Computed values

Pt-Pd-Cu compound PtPd4Cu4 (I4/mmm) by PET-OMat-S (machine-learned potential) -> bulk modulus K 163 GPa
FePd2Cu (P4/mmm) by EAM (force field) (remark: doubtful: it relaxed to a cell whose proportions differ from the given one's by over 8%) -> bulk modulus K 165 GPa
Sr2Pt2Sb3As (Amm2) by PET-OMat-S (machine-learned potential) -> bulk modulus K 64 GPa
Y2IrSi (yttrium iridium silicide) (Amm2) by PBEsol -> bulk modulus K 102 GPa
Mn3CoIr2Si6 (manganese cobalt iridium silicide) (C2/m) by r2SCAN -> bulk modulus K 263 GPa
Mn-W-Ir compound MnWIr6 (P-6m2) by HSE06 (remark: not the ground state) -> bulk modulus K 341 GPa
Zr-Co-Ag compound Zr4CoAg (P4/mcc) by EAM (force field) -> bulk modulus K 112 GPa
Pd-Ag-Zn compound Pd5AgZn4 (P4/mmm) by PBEsol -> bulk modulus K 164 GPa